crystal; symmetry; system; method; remark; calculated electronic band gap [eV]
tetragonal MoRbPO5Cl; P4/nmm, tetragonal; -; HSE06; -; 2.51
tetragonal Al5AgNi4; P4/mmm, tetragonal; (110) face, 8.1 Å thick; BEEF-vdW; -; 0.00
monoclinic Sn6S2SeTe3; C2/m, monoclinic; -; HSE06; -; 0.00
BiSbSTe2; -; 2D form; PBEsol; -; 0.75
PbHf3O7; P21/m; -; HSE06; -; 4.29
tetragonal Al4GaN5; I-4, tetragonal; (100) face, 13.9 Å thick; PBEsol; -; 0.76
Zr2Pt2Te2SSe5; Pm; -; HSE06; doubtful; 0.22
orthorhombic NbTi5; Amm2, orthorhombic; (010) face, 9.8 Å thick; HSE06; -; 0.00
CdHgZn6Te3Se5; Cm; -; HSEsol; -; 1.05
tetragonal Bi2Sc2Sr2S; I4/mmm, tetragonal; -; HISS; -; 0.00
trigonal Sn2CuCo; P-3m1, trigonal; (10-10) face, 10.3 Å thick; LDA; -; 0.00
triclinic In2Cu2TeSeS2; P1, triclinic; -; HSE06; -; 0.46
Nb2YB6; -; (10-10)-oriented slab, t_film ≈ 14 Å, surface ∥ parent {11-20}_hex; HISS; -; 0.00
trigonal Ni3CoRu2; P3m1, trigonal; (11-20) face, 6.5 Å thick; PBEsol; -; 0.00
tetragonal Co8W; I4/mmm, tetragonal; -; HSEsol; -; 0.00
Ag2Al2S2TeSe; P1; -; HSE06; -; 2.51